Compound  Symmetry  System  Method  Remark  Result
SnGaRh2Ta8  P422, #89  -  HSEsol+SOC  -  DOS within ~0.4 eV of EF 0.679 states/eV per atom
HfGe2BiO8  -  (100) slab, about 10 Å thick, with Se for the outermost O  HISS  doubtful  electron work function 6.41 eV
Zr2TiS6  -  sheet  DFT (r2SCAN)  -  lattice parameter a 3.613 Å; lattice parameter b 18.74 Å; thickness t measured between outermost atomic centres 2.939 Å
V2BaO6  P21/c, #14  (010) slab, 5.3 Å film  DFT-PBEsol  -  valence band maximum below the vacuum level 6.43 eV